Calculated properties

* Ir$_2$Al$_8$Ge [C2/m, #12], tin atom occupying an aluminum lattice site (Sn$_{Al}$) (15-fold site), dopant: Sn, 6.25%: r2SCAN+SOC DOS within ~0.4 eV of E$_F$ 0.205 states/eV per atom
* ZnAlNO [Pmc2$_1$, #26], chlorine atom occupying an oxygen lattice site (Cl$_{O}$), on 1 of 8 sublattice sites: DFT (PBEsol) substitution energy E$_{sub}$ 4.8 eV
* AsSeCl [P3m1, #156], two-dimensional structure, 2 layers thick: r2SCAN+D3(BJ) (remark: doubtful) electron affinity 4.0 eV
* Sc$_2$PtPd [P4/mmm, #123], neutral antisite palladium on the platinum sublattice (Pd$_{Pt}$), supercell size: 32 atoms, reference: pure elements: DFT (PBEsol) formation energy E$_f$ 0.6 eV
* (010) PdTeSe surface [P2$_1$/m, #11], slab thickness = 9.8 Å: r2SCAN meta-GGA ⟨d$_{NN}$⟩ 2.551 Å, distance between the top and bottom atomic planes of the slab 8.242 Å, shortest interatomic distance 2.506 Å
* Pd$_3$Te$_4$ [C2/m, #12]: HSE06 hybrid DFT DOS within ~0.4 eV of E$_F$ 0.395 states/eV per atom
* hexagonal tantalum diboride, cerium atom occupying a tantalum lattice site (Ce$_{Ta}$), dopant: Ce, 12.5%: DFT (PBEsol) DOS within ~0.4 eV of E$_F$ 0.364 states/eV per atom
* CsH$_4$AlO$_2$F$_4$ [C2/c, #15], neutral hydrogen monovacancy (V$_{H}$) (site 2 of 2), 24 atoms per supercell: MS1 (remark: doubtful: differences from other cells or methods may come from unequal k-meshes, smearings or other settings) maximum local spin moment 0.739 Bohr magnetons